[r2SCAN+rVV10] bare (0001) β-Si₃N₄, N atom (bonded to N, and to Si of the surface) of intact adsorbed N2, adsorbed at an areal density of 0.67/nm² (remark: the surface is metastable, as it has a lower form): bonded N–N distance = 1.09 Å, N–Si bond length to the surface = 2.00 Å, vertical distance above the highest heavy atom of the adsorbate-free surface = 1.2 Å
[HSE06 at r2SCAN's lattice] GaN, nitrogen antisite on the gallium site, q = +3, point group Cs: shortest N–N bond length at the defect = 1.293 Å